Calculated properties

## Ti$_2$V$_2$GaS$_8$ (Imm2, #44)
HSE06 results
net spin moment: 0.38 μB/atom